{"compound": "indium gallium zinc oxide", "space_group": "P2/m, No. 10", "system": "pair made of a zinc-on-gallium antisite defect and hydrogen in an interstitial position, Ga and Zn ordered in rows, charge 0, atom: Zn with 5 O at 1.94 to 2.17 Å, part of the defect", "method": "DFT-r2SCAN", "Bader charge of Zn (ground state) [e]": 1.33, "change in the Bader charge of Zn (from the perfect crystal) [e]": 0.00}